* NiCoMg₄O₆ (C2/m): BEEF-vdW (remark: doubtful: it includes the strain energy of another functional's geometry) alloy formation enthalpy from the P-3m1 parent compounds Mg₂NiO₃ and Mg₂CoO₃ 7.995 meV atom⁻¹